Calculated properties

KNa4MnO4 in Pmn21 was studied in PBE+U, where its calculated gap between filled and empty bands at the mesh's k-points, which can be wider than the band gap (0 if under 0.1 eV) equals 1.53 eV.